First-principles data

Q: What does r²SCAN give for scheelite-type KReO4?
A: The electronic permittivity is 2.64, the lowest optical vibration at Γ is 56 cm⁻¹ and the highest vibration at Γ, with the longitudinal shift is 998 cm⁻¹.